Calculated properties

Compound, Symmetry, System, lab value, Functional, Remark, Result
PbSnAgYS4, "P2/m, No. 10", -, -, TPSS, doubtful: it includes the strain energy of another functional's geometry, energy of formation -0.89 eV per atom
Sn4Pd2La3, "C2/m, No. 12", "(0 1 0) face, film thickness 9.4 Å", -, r²SCAN+SOC, -, work function 3.61 eV
Ti2As, "P31m, No. 157", "Ta incorporated on the Ti sublattice (11-fold site), 1 out of 18", -, r²SCAN+D3(BJ)+SOC, doubtful: it includes the strain energy of another functional's geometry, substitution energy 0.89 eV
Co2RaF6, "P-31m, No. 162", -, -, HSEsol, -, calculated gap between filled and empty levels 4.799 eV; largest spin moment on one atom 2.773 μB
MgNi2O4, Cmcm, -, -, PBEsol, -, density of states within about 0.4 eV of the Fermi level 0.461 states/eV per atom; spin polarisation near the Fermi level -2.99 %; largest spin moment on one atom 0.675 μB
Sc4AsTe4, C2/m, -, -, HSE06, -, calculated band gap 0.00 eV
GeS2, P42/nmc, "Li substituting for Ge, 1 in 8", -, HSE06+D3(BJ), "doubtful: the k-mesh, or the interpolation on it, may be too coarse", net spin moment of the cell 1 μB; largest spin moment on one atom 0.103 μB
Hf8B3C5, I4/mmm, -, -, v2-sregTM, -, density of states within about 0.4 eV of the Fermi level 0.325 states/eV per atom
Y2MgSiO6, "R-3, No. 148", "neutral Mg on the Y site, pure-element reservoirs, 40-atom supercell", -, r2SCAN, -, defect formation energy 5.48 eV
SrIn2SnO6, R3, "Sb substituting for Sn, 1 in 4", -, r²SCAN+D3(BJ), -, calculated widest gap near the Fermi level 1.887 eV; calculated gap between filled and empty levels 0.000 eV
ZnMgO2, "P63mc, No. 186", -, Mg0.5Zn0.5O (alloy): band gap 4.5 eV (film), HSE06, -, calculated widest gap near the Fermi level 3.443 eV; calculated gap between filled and empty levels 3.443 eV
SnIrSc, "P-62m, No. 189", "(10-10) face, film thickness 19.5 Å", -, r²SCAN+D3(BJ), -, work function 4.09 eV
PtPd4Co4Fe, "Pmm2, No. 25", -, -, r2SCAN, doubtful: it includes the strain energy of another functional's geometry, energy of mixing from FeCo4Pt5 and FeCo4Pd5 in the Pmmm structure -0.541 meV/atom
V5TaC4, "C2/m, No. 12", -, -, PBEsol, without LO-TO splitting, top optical phonon 792 cm⁻¹
Mg2SeI2, "R-3m, No. 166", -, -, MACE-MPA-0+D3(BJ) (machine-learned potential), -, shear modulus (Hill average) 17.08 GPa; Young's modulus (Hill average) 42.73 GPa; elastic constant C11 73.35 GPa; elastic constant C12 21.92 GPa; elastic constant C13 10.01 GPa; elastic constant C33 40.93 GPa
Al3InMg2O8, "C2/m, No. 12", "Sc incorporated on the Al sublattice (4-fold site), 1 out of 6", -, HSE06, -, calculated widest gap near the Fermi level 5.199 eV; calculated gap between filled and empty levels 5.199 eV